Calculated properties

Within r2SCAN+rVV10, BaAg2SnS4 (I222, No. 23) is found to have a formation energy per atom of -0.93 eV atom⁻¹.

Within r2SCAN+rVV10, CsNbI3 (P63/mmc, No. 194) is found to have a formation energy per atom of -0.99 eV atom⁻¹.

Within r2SCAN, Li3GaAl2O6 (C2/m, No. 12) is found to have a formation energy per atom of -2.70 eV atom⁻¹.

Within r2SCAN, MgHgSiTe4 (I-4, No. 82) (spin-restricted) is found to have a formation energy per atom of -0.39 eV atom⁻¹.